Calculated properties

formula; space group; functional; result
K3MoCl6 (potassium hexachloromolybdate(III)); P2_1/c; r2SCAN+U+rVV10; "elastic stiffness constant C44 12.9 GPa; elastic stiffness constant C55 10.6 GPa; elastic stiffness constant C66 10.2 GPa; elastic stiffness constant C15 -0.5 GPa; elastic stiffness constant C25 -0.3 GPa; elastic stiffness constant C35 0.0 GPa"
Ni(H2PO4)2·2H2O; P2_1/c; r2SCAN+U+rVV10; elastic stiffness constant C46 -3.1 GPa
Ba2HfSe2S2; I4/mmm; r2SCAN+rVV10; "elastic stiffness constant C11 131 GPa; elastic stiffness constant C12 32.1 GPa; elastic stiffness constant C13 27.0 GPa; elastic stiffness constant C33 108 GPa; elastic stiffness constant C44 20.8 GPa; elastic stiffness constant C66 34.2 GPa"
Ba8AgGa2; C2/m; r²SCAN; "elastic stiffness constant C44 11.4 GPa; elastic stiffness constant C55 6.5 GPa; elastic stiffness constant C66 11.9 GPa; elastic stiffness constant C15 -1.8 GPa; elastic stiffness constant C25 -0.6 GPa; elastic stiffness constant C35 -2.0 GPa"